DFT results

PBEsol on rescaled r2SCAN geometries run on HfN [Fm-3m], Cl trapped at a vacancy of Hf, Cl next to 6 N and 4 Hf (remark: not checked against measurements; the small cell strains the interstitial, raising its energy) finished: binding energy of interstitial chlorine to the vacancy excluding ZPE (positive for attraction) = 4.06 eV, Eb(Cl–vacancy) for interstitial Cl (positive = bound, incl. r²SCAN ZPE) = 4.07 eV
PBEsol on rescaled r2SCAN geometries run on Ta2AlC [P63/mmc], Cl trapped at a vacancy of C, Cl next to 6 Ta and 6 C (remark: not checked against measurements; a site further from the vacancy may bind it more) finished: binding energy of interstitial chlorine to the vacancy excluding ZPE (positive for attraction) = -0.79 eV, Eb(Cl–vacancy) for interstitial Cl (positive = bound, incl. r²SCAN ZPE) = -0.80 eV
r²SCAN run on TiSi2 [Cmcm], Cl trapped at a vacancy of Ti, Cl next to 8 Si (remark: not checked against measurements) finished: binding energy of interstitial chlorine to the vacancy excluding ZPE (positive for attraction) = 2.92 eV, Eb of interstitial Cl to the vacancy (with ZPE, Eb > 0 for attraction) = 2.96 eV
RPBE on rescaled r2SCAN geometries run on vanadium aluminium carbide (V2AlC) [P6_3/mmc], Cl bound to the V vacancy, Cl adjacent to 3 V, after one Al hops from its regular site into the V vacancy (remark: not checked against measurements) finished: binding energy of interstitial chlorine to the vacancy excluding ZPE (positive for attraction) = 3.49 eV, Eb(Cl–vacancy) for interstitial Cl (positive = bound, incl. r²SCAN ZPE) = 3.50 eV